DFT results

NiSi(010) (clean surface, Pnma indexing, b = shortest axis), surface Ni atom (bonded to 4 Si, and to S of the adsorbate; 0.2 Å above the adsorbate-free surface's top heavy atom) beside intact adsorbed SO2, surface coverage 0.89 nm⁻² / PBEsol ΔSCF on r2SCAN+rVV10 geometries (remark: its lab check passed, but had no case like this; the thin slab distorts; the surface is metastable, as it has a lower form; its calibration, in a metal, may not carry over) / BE(Ni 2p3/2) relative to the Fermi edge with single-line experimental calibration: 853.13 eV
bare Ni(111), surface Ni atom (bonded to H and 9 Ni, and to C of the adsorbate; level with the adsorbate-free surface's top heavy atom; one of 2 alike) beside the adsorbed product of the step ZnEt2 → ZnEt* + Et*, coverage 1.20 per nm² / PBEsol ΔSCF on r2SCAN+rVV10 geometries (remark: its lab check passed, but had no case like this; its calibration, in a metal, may not carry over; the product may have lower forms; about the mean of a spin-split line) / BE(Ni 2p3/2) relative to the Fermi edge with single-line experimental calibration: 851.94 eV